First-principles data

Formula  Symmetry  Case  Functional  Remark  ¹⁷O A-tensor eigenvalue of smallest magnitude [MHz]  Intermediate-magnitude principal value of the ¹⁷O hyperfine tensor [MHz]  ¹⁷O HFC principal value A<sub>ii</sub> (greatest in magnitude) [MHz]  A<sub>iso</sub>^core(¹⁷O) [MHz]
alpha-quartz SiO2  P3221  interstitial Pt, charge +1, spin 1/2, about C2 symmetry, nucleus: O with 2 Si at 1.61 to 1.62 Å, 3.28 Å from the atom with the most spin, mean of 2 alike  HSE06  -  -0.36  -0.41  -1.88  0.19
orthorhombic N<sub>2</sub>OSi<sub>2</sub>  Cmc2<sub>1</sub>, no. 36  substitutional P impurity at the Si site neighboring a H interstitial defect, charge +1, spin 1/2, about C1 symmetry, nucleus: O with 2 Si at 1.62 Å, 2.44 Å from the atom with the most spin  HSE06  this charge is never the stable one  -12.3  -12.4  -23.3  2.45